rock-salt AlP [Fm-3m]
functional: mTASK
density of states within about 0.2 eV of the Fermi level: 0.165 states/eV per atom
mean Fermi velocity: 5.769 10⁵ m/s

Cd2HgSe2Te [P3m1]
functional: Stillinger-Weber (force field)
bulk modulus: 48 GPa

Ca2Sn4BiSb3 [Pm], at 2 GPa
functional: DFT (PBEsol)
volume: 26.2 Å³/atom

Ni6Zn2N [P4/mmm]
functional: DFT (PBEsol)
volume: 10.5 Å³/atom

V2Cr3 [I4/mmm], -3% biaxial strain in the (001) plane
functional: r²SCAN-L
density of states within about 0.2 eV of the Fermi level: 0.658 states/eV per atom
energy relative to the unstrained cell: 34.71 meV/atom
mean in-plane stress, positive in tension: -15.69 GPa

YHCl2 [P6_3/mmc]
functional: r²SCAN+D3(BJ)
lattice constant a: 3.728 Å
lattice constant c: 12.99 Å
density: 3.416 g/cm³
mean distance to the nearest neighbour: 2.463 Å
shortest distance from Y to its first shell of neighbours: 2.152 Å
longest distance from Y to its first shell of neighbours: 2.152 Å

Ta2W3Al2 [R-3m]
functional: PET-OMat-S (machine-learned potential)
formation energy: 0.01 eV/atom

Sr2HfPtO6 [C2/m], at 10 GPa
functional: DFT (r2SCAN)
remark: doubtful
electron effective mass: 0.48 m_e

Li5PSe [P4/mmm]
functional: MACE-MPA-0 (machine-learned potential)
shear modulus (Hill average): 30.95 GPa
Young's modulus (Hill average): 74.50 GPa
elastic constant C11: 94.27 GPa
elastic constant C12: 1.24 GPa
elastic constant C13: 30.22 GPa
elastic constant C33: 65.01 GPa

Sc8BiSbTe6 [Fmm2], +2% uniaxial strain along [010], other dimensions held
functional: DFT (r2SCAN)
density of states within about 0.4 eV of the Fermi level: 0.644 states/eV per atom
energy relative to the unstrained cell: 3.759 meV/atom
uniaxial stress, positive in tension: 2.162 GPa

Ca2MnSbO6 [C2/m], +1.2% shear strain between [001] and [010]
functional: AK13
remark: not the ground state
largest spin moment on one atom: 3.794 μB

LiZrIrSi [F-43m]
functional: MACE-MPA-0 (machine-learned potential)
remark: without LO-TO splitting
highest zone-center phonon: 463 cm-1